[PBEsol] Ni₃Pb in Pm3̄m, keeping the Pt₃Pb lattice: magnetic moment = 0.00 μB per atom
[SCAN+rVV10] HfTiN2O in I4mm (remark: doubtful): hole mass (harmonic mean over directions) = 0.541 m_e
[M05-2X] RaSr₂Se₃ in P3̄m1, biaxially strained by +1% in the (112̄0) plane: calculated band gap = 5.17 eV
[PBEsol] indium orthotantalate in Cmmm: calculated band gap = 2.50 eV
[rVV10] Pt₂GeO₆ in C2/m: electron effective mass = 0.88 electron masses
[HSE06] ordered Al₀.₅Ga₁.₅NAs in P3m1: lowest optical phonon at the zone centre (negative if imaginary) = 53.75 cm⁻¹
[BEEF-vdW] MnAl₂S₂Se₂ in P1: volume = 24.1 Å³ per atom
[PET-OMAD-S (machine-learned potential)] fcc lanthanum metal in Fm3̄m: bulk modulus = 28 GPa; vs measured: bulk modulus = 23.1 GPa (fcc)